Compound  Symmetry  Case  Theory  Remark  Result
IrSi  Pnma  Ga on Ir's site, rich limits set by the pure elements or spontaneous vacancies, ignoring other compounds  optB86b-vdW on r2SCAN geometries  not checked against measurements  solution energy (Ir-rich, Ga from bulk Ga) 1.02 eV; solution energy (Si-rich, Ga from bulk Ga) -0.28 eV
titanium disilicide (TiSi2)  Cmcm  Ag_{Ti}, rich limits from the elemental reference phases or the onset of spontaneous vacancy formation, neglecting secondary compound phases  PBEsol on r2SCAN geometries  not checked against measurements  solution energy (Ti-rich, Ag from bulk Ag) 4.52 eV; solution energy (Si-rich, Ag from bulk Ag) 2.51 eV
trinickel silicide (Ni3Si)  Pm-3m  Cu_{i}  PBEsol on r2SCAN geometries  not checked against measurements; it pushes an atom of Ni off its site  solution energy (against bulk Cu) 4.01 eV
Sn_i in Si-rich a-SiN:H with 13 at.% H  -  total charge +4, EF halfway between the band edges, sample mean over cells with the metal at each cell's lowest-energy site  HSE06 on r2SCAN geometries  not checked against measurements; the glass is a bond-switching model  solution energy (against a free Sn atom) 3.95 eV
ruthenium monosilicide (RuSi)  Pm-3m  Mn_{Ru}, rich limits from the elemental reference phases or the onset of spontaneous vacancy formation, neglecting secondary compound phases  optB86b-vdW on r2SCAN geometries  not checked against measurements  solution energy (Ru-rich, Mn from bulk Mn) -0.23 eV; solution energy (Si-rich, Mn from bulk Mn) -0.83 eV
IrO2  P42/mnm  Ca on Ir's site, rich limits set by the pure elements or spontaneous vacancies, ignoring other compounds  RPBE on r2SCAN geometries  not checked against measurements  solution energy (Ir-rich, Ca from bulk Ca) -3.64 eV; solution energy (O-rich, Ca from bulk Ca) -5.47 eV
Ta2AlC  P63/mmc  interstitial Pt  RPBE on r2SCAN geometries  not checked against measurements  solution energy (against bulk Pt) -0.11 eV
glassy As2Se3  -  one NH3 molecule, site of lowest insertion energy in one supercell, nearest atom of the unperturbed glass 2.97 Å from its center, tightest contact N–As 2.64 Å  PBE0-D3(BJ) on r2SCAN+rVV10 geometries  not checked against measurements; a learned potential made the glass  solution energy (from the free gas, negative if bound) -0.56 eV
niobium trialuminide (NbAl3)  I4/mmm  helium trapped by the aluminum vacancy, He–vacancy complex on the most favourable inequivalent Al site, first shell 4 Nb and 8 Al, with vacancy formation, He drawn from the gas phase, Al reservoir the pure element  RPBE on rescaled r2SCAN geometries  not checked against measurements  solution energy (without zero-point energy) 3.66 eV; solution energy (with zero-point energy from r2SCAN) 3.72 eV
Ta4N5  I4/m  Zn_{i}  RPBE on r2SCAN geometries  not checked against measurements  solution energy (against bulk Zn) 2.59 eV
copper (Cu)  Fm-3m  Rh_{Cu}  DFT (r2SCAN)  not checked against measurements  solution energy (against bulk Rh) 0.00 eV
Ti2AlC  P63/mmc  chlorine trapped by the carbon vacancy, Cl uptake from HCl with H2 evolution, at a site bordered by 6 Ti, counting the cost of creating the vacancy by moving one C to its elemental phase  DFT (r2SCAN)  not checked against measurements  solution energy (without zero-point energy) 2.64 eV; solution energy (with zero-point energy) 2.66 eV
dimolybdenum carbide (Mo2C)  Pbcn  sulfur trapped by the carbon vacancy, S coordination: 6 Mo, incl. E_f(V_C) vs. elemental C, S source: S2 gas  DFT (r2SCAN)  not checked against measurements  solution energy (without zero-point energy) 1.33 eV; solution energy (with zero-point energy) 1.39 eV
Ir atom dissolved interstitially in amorphous Al2SiO5  -  total charge +3, EF halfway between the band edges, sample mean over cells with the metal at each cell's lowest-energy site  r2SCAN+rVV10 on r2SCAN geometries  not checked against measurements; a learned potential made the glass  solution energy (against bulk Ir) 6.82 eV; solution energy (against a free Ir atom) -0.76 eV
Ti2AlN  P63/mmc  fluorine trapped by the nitrogen vacancy, F coordination: 6 Ti, incl. E_f(V_N) vs. elemental N, F source: F2 gas  DFT (r2SCAN)  not checked against measurements  solution energy (without zero-point energy) 1.19 eV; solution energy (with zero-point energy) 1.22 eV
niobium nitride (NbN)  P-6m2  Ir_{Nb}  DFT (r2SCAN)  not checked against measurements  solution energy (against bulk Ir and bulk Nb) 4.72 eV
hafnium (Hf)  P63/mmc  Rh_{i}  optB86b-vdW on r2SCAN geometries  not checked against measurements  solution energy (against bulk Rh) 1.19 eV
an extra Sn atom in amorphous Ta3N5  -  charge +3, Fermi level at mid-gap, mean over cells' lowest sites  HSE06 on r2SCAN geometries  not checked against measurements; a learned potential made the glass; charge or spin leaves the guest in some cells; an electronic state is unsure  solution energy (against a free Sn atom) -4.15 eV
Pt atom dissolved interstitially in amorphous Al2O3  -  charge state 0, averaged over the lowest-energy site in each cell  HSE06 on r2SCAN geometries  not checked against measurements; a learned potential made the glass  solution energy (against a free Pt atom) -2.41 eV
an extra Zr atom in amorphous W2C  -  relaxed from the largest voids, mean over sites  PBEsol on r2SCAN geometries  not checked against measurements; a learned potential made the glass; an estimate, as the glass settled further at some sites  solution energy (against bulk Zr) -0.41 eV
Ni atom dissolved interstitially in amorphous Ta2O5  -  charge state 0, averaged over the lowest-energy site in each cell  DD-PBE0 on r2SCAN geometries  not checked against measurements; a learned potential made the glass  solution energy (against a free Ni atom) -2.04 eV
Ta4N3  I4/mmm  Cd_{Ta}, NaCl-type lattice with ordered vacancies, most favourable of the nonequivalent sites  optB86b-vdW on r2SCAN geometries  not checked against measurements  solution energy (against bulk Cd and bulk Ta) 3.11 eV
Mo3Si  Pm-3n  P trapped at a vacancy of Si, P next to 12 Mo, including the vacancy's formation, P taken from P2 gas, removed Si referred to the pure element  PBEsol on rescaled r2SCAN geometries  not checked against measurements  solution energy (without zero-point energy) -0.63 eV; solution energy (with zero-point energy from r2SCAN) -0.61 eV
rhodium aluminide (RhAl)  Pm-3m  P_{i}, P absorbed from P2 gas into its preferred site, coordinated to 2 Al and 4 Rh  DFT (r2SCAN)  not checked against measurements; the small cell strains the interstitial, raising its energy  solution energy (without zero-point energy) 4.91 eV; solution energy (with zero-point energy) 4.96 eV
cobalt disilicide (CoSi2)  Fm-3m  boron trapped by the silicon vacancy, B coordinated by 4 Co and 3 Si, vacancy formation energy included, B referenced to α-rhombohedral boron and removed Si to elemental Si  PBEsol on rescaled r2SCAN geometries  not checked against measurements  solution energy (without zero-point energy) 1.93 eV
zirconium (Zr)  P63/mmc  B–vacancy complex, relative to the vacancy-free host, B adjacent to 6 Zr, B2H6 as B source and H2 as by-product  RPBE on rescaled r2SCAN geometries  not checked against measurements; a site further from the vacancy may bind it more  solution energy (without zero-point energy) 1.63 eV; solution energy (with zero-point energy from r2SCAN) 1.30 eV
glassy Ta3N5  -  one H2 molecule, site of lowest insertion energy in one supercell, nearest atom of the unperturbed glass 2.44 Å from its center, tightest contact H–N 2.24 Å  r2SCAN+rVV10  not checked against measurements; a learned potential made the glass; for the intact gas, which may also react with the glass  solution energy (from the free gas, negative if bound) -0.13 eV; zero-point correction to the solution energy 0.12 eV
P atom dissolved interstitially in amorphous W50Si20N30  -  largest interstitial voids as initial sites, relaxed, arithmetic mean over sites  RPBE on r2SCAN geometries  not checked against measurements; a learned potential made the glass  solution energy (against bulk P) 0.20 eV
molybdenum mononitride (MoN)  Pnma  Pd_{N}  optB86b-vdW on r2SCAN geometries  not checked against measurements; the perfect host can distort, which makes this less sure  solution energy (against bulk Pd and N2) 5.84 eV
titanium monosilicide (TiSi)  Pnma  W_{Si}, rich limits from the elemental reference phases or the onset of spontaneous vacancy formation, neglecting secondary compound phases  PBEsol on r2SCAN geometries  not checked against measurements  solution energy (Ti-rich, W from bulk W) 1.69 eV; solution energy (Si-rich, W from bulk W) 3.40 eV
an extra Co atom in amorphous Na2Si2O5  -  charge +2, Fermi level at mid-gap, mean over cells' lowest sites  DFT (r2SCAN)  not checked against measurements; a learned potential made the glass  solution energy (against bulk Co) 1.23 eV; solution energy (against a free Co atom) -3.39 eV
niobium diboride (NbB2)  P6/mmm  Pt_{Nb}  DFT (r2SCAN)  not checked against measurements; the ideal crystal is unstable in this method  solution energy (against bulk Pt and bulk Nb) 3.78 eV